[HSE06] Au1 Ba2 Cu3 P8 (C2, No. 5) (remark: doubtful: it includes the strain energy of another functional's geometry): alloy formation enthalpy from the Fddd parent compounds BaAu2P4 and BaCu2P4 = -0.391 meV atom⁻¹